First-principles data

When the gas-phase dissociation SiEt(NMe2)2 → SiEt(NMe2) + NMe2 is calculated with ωB97M-V//ωB97X-D3(BJ) (remark: not checked against measurements), the bond dissociation energy at 0 K is 2.13 eV. We ran HSE06-D3(BJ)//r²SCAN+rVV10 on Si3H8 adsorbed on bare (100)-oriented Si surface reconstructed into a p(2×2) pattern of tilted dimers (slab cell with a surface area of 1.18 nm²) (remark: not checked against measurements) and found that its molecular adsorption energy (negative if bound) is -1.05 eV. We ran DFT (LDA) on tetragonal (P42/nmc) HfO2 with Y on 6.25% of the cation sites, Si on 3.12% of the cation sites and compensating vacancies on 1.56% of the O sites (stress-free, one quasi-random Hf29Y2SiO63 cell) (remark: the same calculation in r2SCAN+rVV10 missed its lab check) and found that its energy relative to the polar Pca21 phase is -9.6 meV per formula unit. When the band of the symmetric N-H stretch of hydrogen-bonded NH2 bonded to Hf and Si (one mode per cell) at the reacting site before the step N-HfCl3* + NH3 → N-HfCl2(NH2)* + HCl (earlier: HfCl4 binds at N-H and loses Cl as HCl) on β-Si3N4(0001) with NH2 and NH coverages of 6.0 and 6.0 nm⁻² (A_cell = 1.5 nm²) is calculated with r²SCAN+rVV10 (remark: not checked against measurements), the infrared intensity (per cell, field normal to the surface) is 11 km/mol. We ran r²SCAN+rVV10//rev-vdW-DF2 on the reaction AlH(N(CH3)2)* → AlH* + N(CH3)2* on Al-terminated θ-CuAl2(001) (remark: this method puts whole depositions too far uphill) and found that its reaction energy (each species adsorbed separately) is 0.28 eV. When polar o-Hf0.5Zr0.5O2 with 3.12% of the cations replaced by Ca and 1.56% of the O sites left vacant as compensation (ε = +3% (biaxial), (001) film, Zr16Hf15CaO63 SQS supercell, uniform P reversal, oxygen moving across the cation planes via a Pbcm structure) is calculated with HSE06 on r²SCAN+rVV10 geometries, the calculated band gap (at the transition state) is 4.44 eV. We ran r²SCAN+rVV10 on the reaction [C5H7O2]* + Hf(MeCp)2Me(OMe) → Me* + [C5H7O2]Hf(MeCp)2(OMe)* (Hf(MeCp)2Me(OMe) = methoxo(methyl)bis(methylcyclopentadienyl)hafnium) at a full inhibitor layer of acetylacetone (enol) (bound by Hacac → C5H7O2* + ½ H2; 2.7 per nm²) on clean W(110) (slab cell with a surface area of 1.48 nm²) (remark: not checked against measurements) and found that its reaction energy (from the separated reactants to the adsorbed products) is 0.20 eV. We ran DLPNO-CCSD(T)/CBS//B3LYP-D4 plus ωB97M-V/SMD solvation on the aqueous cleavage of the Si-P bond of SiH2(OH)-PH2 (a cluster model of phosphorus-doped silicon) by water (3 further explicit waters, in pure water, associative path) (remark: this method missed its lab check) and found that its Gibbs energy of the reactant complex relative to the separated reactants (25 °C) is 19.4 kJ/mol, its Gibbs energy of the first transition state relative to the separated reactants (Si-O forms and 3 H transfers, 25 °C) is 102.1 kJ/mol, its Gibbs energy of the intermediate relative to the separated reactants (adduct, 25 °C) is 82.0 kJ/mol, its Gibbs energy of the second transition state relative to the separated reactants (Si-P breaks and 3 H transfers, 25 °C) is 107.5 kJ/mol and its Gibbs energy of the product complex relative to the separated reactants (25 °C) is -62.0 kJ/mol.